DFT results

According to r²SCAN molecular dynamics, the recoil ejection of H2O from the surface of amorphous Al₂O₃ bearing OH, in a rearranged configuration (1.923 eV of recoil energy imparted along the outward normal to the entire H₂O moiety, attached via 1 O–Al bond with its O lying 1.98 Å beneath the topmost atom, 1.11 nm² simulation cell, 0 K, single run) (remark: may be off, as the trajectory didn't conserve energy well; a learned potential made the glass) has a pull-back force on H₂O at 13.3 fs of 2.16 eV/Å, a pull-back force on H₂O at 31.3 fs of 0.56 eV/Å, a pull-back force on H₂O at 56.8 fs of 0.14 eV/Å, a pull-back force on H₂O at 86.8 fs of 0.15 eV/Å, a pull-back force on H₂O at 122.8 fs of 0.09 eV/Å and a pull-back force on H₂O at 161.8 fs of 0.10 eV/Å.